{"compound": "ordered Mg₀.₅Zn₀.₅O", "space_group": "P3m1, #156", "system": "manganese atom occupying a zinc lattice site (site 3 of 3), Mn doping level: 11.1%", "method": "DFT (LDA)", "cell spin magnetic moment [μB]": 5, "maximum site-projected spin moment [μB]": 4.399}
{"compound": "ordered AgAl₀.₅Ga₀.₅S₂", "space_group": "I4̄, #82", "system": "neutral gallium vacancy, 32 atoms/cell", "method": "DFT (r2SCAN)", "cell spin magnetic moment [μB]": 2.999, "maximum site-projected spin moment [μB]": 0.246}